Computed values

Crystal  Space group  Case  Method  Remark  Result
Pd5Pb  R32  -  PBEsol+SOC  -  density of states N(E) averaged over approximately EF ± 0.2 eV 0.705 states/eV per atom
TaCr2Mn  #216  +2.4% biaxial strain in the (111) plane  N12  -  density of states N(E) averaged over approximately EF ± 0.2 eV 0.712 states/eV per atom; ⟨vF⟩ 2.198 10⁵ m/s; strain energy Es 12.33 meV/atom; average of the two in-plane principal stresses (tension taken as positive) 6.624 GPa
HfFeIrZn  #216  on the lattice of TiFeIrZn  r2SCAN  doubtful: the run may have ended in a false, metastable or unconverged electronic or spin state  density of states N(E) averaged over approximately EF ± 0.2 eV 0.973 states/eV per atom; ⟨vF⟩ 2.049 10⁵ m/s; spin polarisation near the Fermi level -82.07 %; maximum local spin moment 1.428 μB
NbFe4  #139  -  SCAN  -  density of states N(E) averaged over approximately EF ± 0.2 eV 0.703 states/eV per atom; spin polarisation near the Fermi level -35.30 %; maximum local spin moment 2.725 μB